Simulation summary

crystal  symmetry  system  functional  remark  result
gold (Au)  -  (111)-oriented slab, thickness ≈ 12 Å, Al substituted for the outermost Au  PBEsol  -  mean density of states in a window of roughly ±0.2 eV centred on E_F 0.416 states/eV per atom
AuIn  P4/mmm  (110) surface, 10.7 Å film  PBE+rVV10L  -  mean density of states in a window of roughly ±0.2 eV centred on E_F 0.329 states/eV per atom
PdAu  -  (001)-oriented slab, parent-cubic {111} orientation, with a thickness of about 12 Å  PBEsol  doubtful  mean density of states in a window of roughly ±0.2 eV centred on E_F 0.806 states/eV per atom
NbV  Cmmm  (010) face, 9.3 Å thick layer  PBEsol  -  mean density of states in a window of roughly ±0.2 eV centred on E_F 1.508 states/eV per atom
Mn2PAs  Pmc21  -  PBEsol  -  mean density of states in a window of roughly ±0.2 eV centred on E_F 0.518 states/eV per atom; spin polarization near the Fermi level -53.12 %; highest spin magnetic moment among all atomic sites 1.538 Bohr magnetons
orthorhombic platinum silicide  Pnma  (100) face, 8.4 Å thick layer  PBE  -  mean density of states in a window of roughly ±0.2 eV centred on E_F 0.358 states/eV per atom
Fe2PtPd  Pmmm  -  PBE  -  mean density of states in a window of roughly ±0.2 eV centred on E_F 0.623 states/eV per atom; spin polarization near the Fermi level -45.82 %; highest spin magnetic moment among all atomic sites 2.910 Bohr magnetons
Cr2NCl  P3m1  (11-20) face, 9.4 Å thick layer  PBE  doubtful  mean density of states in a window of roughly ±0.2 eV centred on E_F 0.752 states/eV per atom
CuAu-type NaBi  -  -  PBE  -  mean density of states in a window of roughly ±0.2 eV centred on E_F 0.380 states/eV per atom; average Fermi velocity 10.17 10⁵ m/s
WPtPd  Imm2  (100) face, 6.9 Å thick layer  PBE  -  mean density of states in a window of roughly ±0.2 eV centred on E_F 0.760 states/eV per atom
NiAs-type nickel(II) telluride  -  (11-20) face, 7.9 Å thick layer  LDA  -  mean density of states in a window of roughly ±0.2 eV centred on E_F 0.668 states/eV per atom
L11 PtCu  R-3m  (11-20) surface, 9.6 Å film  LDA  doubtful: the k-mesh, or the interpolation on it, may be too coarse  mean density of states in a window of roughly ±0.2 eV centred on E_F 0.564 states/eV per atom
hexagonal Pd2Ge  -  -  PBEsol  -  mean density of states in a window of roughly ±0.2 eV centred on E_F 0.240 states/eV per atom
NbIrSi  Pnma  (100) surface, 6.4 Å film  PBEsol  -  mean density of states in a window of roughly ±0.2 eV centred on E_F 0.528 states/eV per atom
ScVB2  P2_1/m  -  PBE  -  mean density of states in a window of roughly ±0.2 eV centred on E_F 0.631 states/eV per atom
AuAg2  P-3m1  -  revPBE  -  mean density of states in a window of roughly ±0.2 eV centred on E_F 0.276 states/eV per atom; average Fermi velocity 12.85 10⁵ m/s